Crystal  Symmetry  Case  Functional  Remark  Result
InCu3O2  #51  -  r²SCAN  -  density of states within about 0.4 eV of the Fermi energy 0.133 states/eV per atom
Mo3ReS8  #44  +2% biaxial strain in the (001) plane  DFT-LDA  doubtful  density of states within about 0.4 eV of the Fermi energy 0.258 states/eV per atom
W2MoReS8  #156  -  r2SCAN+D3(BJ)  -  density of states within about 0.4 eV of the Fermi energy 0.277 states/eV per atom
La4Ga2N5  #12  -  GGA-PBEsol  -  density of states within about 0.4 eV of the Fermi energy 0.127 states/eV per atom
Co3NiSi8  #65  -  DFT-LDA  -  density of states within about 0.4 eV of the Fermi energy 0.263 states/eV per atom
KCo2Zn9  #191  -  LDA (VWN)  -  density of states within about 0.4 eV of the Fermi energy 0.530 states/eV per atom
Mn3Ni2Si  #227  +0.5% biaxial strain in the (001) plane  r2SCAN+rVV10  -  density of states within about 0.4 eV of the Fermi energy 0.366 states/eV per atom; spin polarization around the Fermi energy 8.03 %; maximum local spin moment 3.599 Bohr magnetons
ZrWSn2Se4S4  #12  +1.5% biaxial strain in the (100) plane  r²SCAN  doubtful: the average over energy may be far from the value at the Fermi level itself, and can even change the other way  density of states within about 0.4 eV of the Fermi energy 0.384 states/eV per atom